Simulation summary

## tetragonal Ta2Si (space group I4/mcm), As_Si, 1 in 8
LDA results
density of states within about 0.4 eV of the Fermi level: 0.614 states/eV per atom

## rhombohedral RuNi2AgAl4 (space group R-3m)
PBEsol results
density of states within about 0.4 eV of the Fermi level: 0.315 states/eV per atom

## HgMnO3 (space group Pm-3m)
optB88-vdW results
remark: doubtful
density of states within about 0.4 eV of the Fermi level: 0.344 states/eV per atom
spin polarisation near the Fermi level: 62.28 %

## HfZrC2 (space group R-3m)
r2SCAN results
remark: doubtful: the k-mesh, or the interpolation on it, may be too coarse
density of states within about 0.4 eV of the Fermi level: 0.079 states/eV per atom

## monoclinic TaSi3C4 (space group Cm), neutral V_C (site 3 of 4), 24-atom cell
PBEsol results
density of states within about 0.4 eV of the Fermi level: 0.276 states/eV per atom

## Mo3Co3Sn2Si2 (space group Pm)
PBEsol results
density of states within about 0.4 eV of the Fermi level: 0.947 states/eV per atom

## α-Pt2Si, neutral Pt_Si, 24-atom cell
PBEsol results
density of states within about 0.4 eV of the Fermi level: 0.394 states/eV per atom

## trigonal Hf2SSeTe2 (space group P3m1), Cl_S, 1 in 4
optB88-vdW results
density of states within about 0.4 eV of the Fermi level: 0.425 states/eV per atom

## trigonal MoSi3C4 (space group P3m1), neutral V_C (site 3 of 4), 32-atom cell
PBE results
density of states within about 0.4 eV of the Fermi level: 0.285 states/eV per atom

## monoclinic PbGeSi (space group C2)
MS2 results
density of states within about 0.4 eV of the Fermi level: 0.293 states/eV per atom

## Pt10HgPbSi2 (space group Pmmm)
PBEsol results
remark: doubtful
density of states within about 0.4 eV of the Fermi level: 0.431 states/eV per atom

## rhombohedral Y3Pd4 (space group R-3), neutral V_Pd (site 1 of 3), 28-atom cell
r2SCAN results
density of states within about 0.4 eV of the Fermi level: 0.543 states/eV per atom

## Pt2SSeTe2 (space group Pm), neutral S vacancy, 24-atom cell
rev-vdW-DF2 results
density of states within about 0.4 eV of the Fermi level: 0.374 states/eV per atom

## Nb2S3Se (space group P3m1), neutral Se vacancy, 24-atom cell
LDA results
remark: doubtful
density of states within about 0.4 eV of the Fermi level: 0.554 states/eV per atom

## ThFePb (space group P-62m)
PBEsol results
density of states within about 0.4 eV of the Fermi level: 1.159 states/eV per atom
spin polarisation near the Fermi level: -42.28 %
largest spin moment on one atom: 1.083 μB

## trigonal Sn3Si5C4Ge4 (space group P3m1), neutral V_Ge (site 4 of 4), 48-atom cell
LDA results
remark: doubtful: the cells may differ in a second way, such as a distortion that only some of them made, so their differences needn't come from the stated change
density of states within about 0.4 eV of the Fermi level: 0.122 states/eV per atom

## TaNbCo4 (space group F-43m)
PBEsol results
density of states within about 0.4 eV of the Fermi level: 1.465 states/eV per atom
largest spin moment on one atom: 0.222 μB

## orthorhombic NbMoN2 (space group Pmm2), C_N (next to 2 Mo and 4 Nb), 25% C
PBE+rVV10L results
density of states within about 0.4 eV of the Fermi level: 0.256 states/eV per atom

## alpha-SnO, under +1.2% of biaxial strain in the (001) plane
LDA results
density of states within about 0.4 eV of the Fermi level: 0.032 states/eV per atom

## hexagonal TaNb4VN6 (space group P-6)
PBEsol results
density of states within about 0.4 eV of the Fermi level: 0.219 states/eV per atom
energy of mixing from Ta5VN6 and Nb5VN6 in the P-6 structure: 0.401 meV/atom

## orthorhombic HfTiSi2 (space group Pmn2_1), Zr_Hf, 12.5% Zr
PBE+rVV10L results
density of states within about 0.4 eV of the Fermi level: 0.360 states/eV per atom

## TaSn3Se8, nanosheet
r2SCAN results
density of states within about 0.4 eV of the Fermi level: 0.250 states/eV per atom

## monoclinic Au5CuSn6 (space group C2/m), neutral V_Sn (next to 6 Au), 36-atom cell
r2SCAN results
density of states within about 0.4 eV of the Fermi level: 0.379 states/eV per atom

## tetragonal Mn2PtNi5 (space group P4/mmm)
PBEsol results
density of states within about 0.4 eV of the Fermi level: 1.002 states/eV per atom
spin polarisation near the Fermi level: 14.01 %
largest spin moment on one atom: 3.118 μB

## tetragonal SnGeSb2 (space group I-42d)
PBEsol results
remark: doubtful: the k-mesh, or the interpolation on it, may be too coarse
density of states within about 0.4 eV of the Fermi level: 0.504 states/eV per atom

## Nb6PbSn (space group Pm-3), In substituting for Sn, 1 in 4
optB88-vdW results
remark: doubtful
density of states within about 0.4 eV of the Fermi level: 1.111 states/eV per atom

## monoclinic PbSi2Ge3 (space group Cm)
r2SCAN results
density of states within about 0.4 eV of the Fermi level: 0.082 states/eV per atom

## monoclinic Fe3Ni2 (space group C2/m), neutral V_Fe (next to 8 Fe and 4 Ni), 30-atom cell
PBE results
density of states within about 0.4 eV of the Fermi level: 0.978 states/eV per atom
spin polarisation near the Fermi level: -44.35 %
net spin moment of the cell: 51.86 μB
largest spin moment on one atom: 2.715 μB

## rhombohedral Hf3Zr2N5 (space group R-3m)
r2SCAN results
density of states within about 0.4 eV of the Fermi level: 0.307 states/eV per atom

## alpha-Ti (space group P63/mmc), neutral O interstitial, 36-atom cell
r2SCAN results
density of states within about 0.4 eV of the Fermi level: 1.010 states/eV per atom

## tetragonal SnGe (space group I-4m2), As_Ge, under +1.5% of biaxial strain in the (001) plane, 25% As
PBEsol results
density of states within about 0.4 eV of the Fermi level: 0.325 states/eV per atom

## orthorhombic Ni12Al2BiSb (space group Fmm2)
rev-vdW-DF2 results
density of states within about 0.4 eV of the Fermi level: 0.802 states/eV per atom